Computed values

Within harmonic transition-state theory on optB88-vdW//rev-vdW-DF2, the reaction Ni(CH2CHCH2)(Cp)* → Ni(cyclo[CCHCHCHCH])(CH2CHCH2)* + H* on Al/Ni-terminated NiAl(110) (remark: the same calculation in rev-vdW-DF2 missed its lab check on barriers) is found to have a decadic logarithm of the forward rate coefficient in s⁻¹ at 200 °C of 3.9, a decadic logarithm of the forward rate coefficient in s⁻¹ at 300 °C of 5.3, a decadic logarithm of the forward rate coefficient in s⁻¹ at 400 °C of 6.3, a common logarithm of the rate constant of the back reaction in s⁻¹ per site, at 300 °C and unit coverages of -0.5 and a log10 of the reaction probability per gas-surface collision at 300 °C of -5.6.
the SiF dissociation step on Ni/Si-terminated NiSi(111) (SiF(a) → F(a) + Si(a)) was studied in harmonic transition-state theory on r²SCAN+rVV10//rev-vdW-DF2 (remark: the same calculation in rev-vdW-DF2 missed its lab check on barriers; the surface itself rearranges; only an estimate, as no saddle converged), where its decadic logarithm of the forward rate coefficient in s⁻¹ at 200 °C equals 4.0, its decadic logarithm of the forward rate coefficient in s⁻¹ at 300 °C equals 5.5, its decadic logarithm of the forward rate coefficient in s⁻¹ at 400 °C equals 6.5 and its common logarithm of the rate constant of the back reaction in s⁻¹ per site, at 300 °C and unit coverages equals 1.4.